| formula | space group | functional | result |
|---|---|---|---|
| lead lanthanum oxide PbLaO | P4/nmm | Eliashberg theory (on r2SCAN's linear response, with PBEsol's spin-orbit correction) | λ⟨ω²⟩ (r2SCAN, with any SOC correction) 64 meV²; logarithmic average phonon frequency ω_log in r2SCAN, including any spin-orbit correction 5.2 meV |
| rubidium rhodium phosphide RbRhP | P4/nmm | DFT (r2SCAN) | λ⟨ω²⟩ (r2SCAN, with any SOC correction) 160 meV²; logarithmically averaged phonon energy ħω_log 18.6 meV |
| Sc4ZrN4 | I4/m | DFT (r2SCAN) | λ⟨ω²⟩ (r2SCAN, with any SOC correction) 588 meV²; logarithmically averaged phonon energy ħω_log 39.1 meV |
| Sc5GeS5 | C2/m | DFT (r2SCAN) | λ⟨ω²⟩ (r2SCAN, with any SOC correction) 155 meV²; logarithmic average phonon frequency ω_log in r2SCAN, including any spin-orbit correction 26.6 meV; thermodynamic critical magnetic field at 0 K 0 mT |
| calcium aluminum germanide CaAlGe2 | P-3m1 | DFT (r2SCAN) | λ⟨ω²⟩ (r2SCAN, with any SOC correction) 60 meV²; logarithmic average phonon frequency ω_log in r2SCAN, including any spin-orbit correction 15.6 meV |
| C49 titanium disilicide | - | DFT (r2SCAN) | λ⟨ω²⟩ (r2SCAN, with any SOC correction) 276 meV²; logarithmically averaged phonon energy ħω_log 32.2 meV |
| sodium silver arsenide NaAgAs | Imm2 | DFT (r2SCAN) | λ⟨ω²⟩ (r2SCAN, with any SOC correction) 67 meV²; logarithmically averaged phonon energy ħω_log 11.6 meV |
| D019 InTi3 | P6_3/mmc | DFT (r2SCAN) | λ⟨ω²⟩ (r2SCAN, with any SOC correction) 150 meV²; logarithmically averaged phonon energy ħω_log 19.2 meV |
| yttrium gallium selenide Y3GaSe2 | Immm | DFT (r2SCAN) | λ⟨ω²⟩ (r2SCAN, with any SOC correction) 51 meV²; logarithmically averaged phonon energy ħω_log 16.4 meV |
| nickel palladium telluride NiPd2Te2 | Ibam | Eliashberg theory (on r2SCAN's linear response, with PBEsol's spin-orbit correction) | λ⟨ω²⟩ (r2SCAN, with any SOC correction) 66 meV²; logarithmically averaged phonon energy ħω_log 9.8 meV |
| aluminum titanium nitride AlTi4N3 | P6_3/mmc | DFT (r2SCAN) | λ⟨ω²⟩ (r2SCAN, with any SOC correction) 240 meV²; logarithmic average phonon frequency ω_log in r2SCAN, including any spin-orbit correction 36.3 meV; defect-free depairing current density j_dp 0.00 MA/cm² |
| scandium indium nitride Sc3InN2 | P6_3/mmc | DFT (r2SCAN) | λ⟨ω²⟩ (r2SCAN, with any SOC correction) 358 meV²; logarithmically averaged phonon energy ħω_log 24.1 meV |
| Sc6CN2 | C2/m | DFT (r2SCAN) | λ⟨ω²⟩ (r2SCAN, with any SOC correction) 372 meV²; logarithmic average phonon frequency ω_log in r2SCAN, including any spin-orbit correction 33.3 meV |
| Ca5Cu2 intermetallic | C2/c | DFT (r2SCAN) | λ⟨ω²⟩ (r2SCAN, with any SOC correction) 41 meV²; logarithmically averaged phonon energy ħω_log 9.5 meV |
| ScO | Pmmn | DFT (r2SCAN) | λ⟨ω²⟩ (r2SCAN, with any SOC correction) 330 meV²; logarithmic average phonon frequency ω_log in r2SCAN, including any spin-orbit correction 33.1 meV; thermodynamic critical magnetic field at 0 K 0 mT |
| K2Mg5In3 intermetallic | I4/mmm | DFT (r2SCAN) | λ⟨ω²⟩ (r2SCAN, with any SOC correction) 63 meV²; logarithmic average phonon frequency ω_log in r2SCAN, including any spin-orbit correction 10.3 meV; defect-free depairing current density j_dp 0.00 MA/cm² |
| CaAcPt4 intermetallic | F-43m | Eliashberg theory (on r2SCAN's linear response, with PBEsol's spin-orbit correction) | λ⟨ω²⟩ (r2SCAN, with any SOC correction) 67 meV²; logarithmic average phonon frequency ω_log in r2SCAN, including any spin-orbit correction 10.1 meV |
| HfZrP | Pnma | Eliashberg theory (on r2SCAN's linear response, with PBEsol's spin-orbit correction) | λ⟨ω²⟩ (r2SCAN, with any SOC correction) 166 meV²; logarithmic average phonon frequency ω_log in r2SCAN, including any spin-orbit correction 15.2 meV |
| C40 TaSi2 | P6422 | Eliashberg theory (on r2SCAN's linear response, with PBEsol's spin-orbit correction) | λ⟨ω²⟩ (r2SCAN, with any SOC correction) 338 meV²; logarithmic average phonon frequency ω_log in r2SCAN, including any spin-orbit correction 23.5 meV |
| PdAu2Pb2 intermetallic | C2/c | Eliashberg theory (on r2SCAN's linear response, with PBEsol's spin-orbit correction) | λ⟨ω²⟩ (r2SCAN, with any SOC correction) 39 meV²; logarithmic average phonon frequency ω_log in r2SCAN, including any spin-orbit correction 5.0 meV |
| scandium sulfide Sc3S4 | I4/mmm | DFT (r2SCAN) | λ⟨ω²⟩ (r2SCAN, with any SOC correction) 218 meV²; logarithmically averaged phonon energy ħω_log 26.7 meV |
| CaCo2Si2 | I4/mmm | DFT (r2SCAN) | λ⟨ω²⟩ (r2SCAN, with any SOC correction) 183 meV²; logarithmic average phonon frequency ω_log in r2SCAN, including any spin-orbit correction 27.4 meV |
| barium lanthanum palladium arsenide BaLaPd2As2 | P-3m1 | DFT (r2SCAN) | λ⟨ω²⟩ (r2SCAN, with any SOC correction) 60 meV²; logarithmic average phonon frequency ω_log in r2SCAN, including any spin-orbit correction 11.8 meV; defect-free depairing current density j_dp 0.00 MA/cm² |
| Sc3As2S | Immm | DFT (r2SCAN) | λ⟨ω²⟩ (r2SCAN, with any SOC correction) 155 meV²; logarithmic average phonon frequency ω_log in r2SCAN, including any spin-orbit correction 24.7 meV |